{"formula": "a-InGaZnO4 obtained at a quenching rate of 270 K ps⁻¹", "case": "In atom (bonded to 6 O at 2.08 to 2.35 Å), defect-free, quenched sample 2", "xc": "LAK on r2SCAN geometries", "remark": "such values missed their lab check, which had only other elements; a learned potential made the glass", "quadrupole coupling C_Q of ¹¹⁵In [MHz]": 115}